{"compound": "Zn3HgSe4", "space_group": "P-43m", "method": "HSE06", "remark": "doubtful: it includes the strain energy of another functional's geometry", "alloy formation enthalpy from the F-43m parent compounds ZnSe and HgSe [meV atom⁻¹]": 13.76}
{"compound": "L12 Au3Pd", "method": "EAM (force field)", "V/N [Å³/atom]": 16.4}